hydroxylated monoclinic HfO2(-111), with 2.3 terminal OH and 2.3 bridging OH per nm², those unreacted O-H bonds that were held in place (3 per cell) around the step OH* + EtSH → SEt* + H2O, 1.3 nm² cell
functional: finite-field PBEsol
remark: not checked against measurements; the product may have lower forms; each bond is taken as a local mode
total IR intensity of their stretching modes after the reaction step (electric field normal to the surface): 40 km/mol

a-SiO$_{2}$ (4.1 OH/nm²), those unreacted O-H bonds that were held in place (1 per cell) around the step O-H* + O-HfBr3* → (O)2HfBr2* + HBr (earlier: HfBr4 binds at O-H and loses Br as HBr), in-plane cell area of 1.5 nm²
functional: finite-field PBEsol
remark: not checked against measurements; one small patch, and a learned potential made the glass; each bond is taken as a local mode
total IR int. of their str. modes (before step, out-of-plane E-field): 0.0 km/mol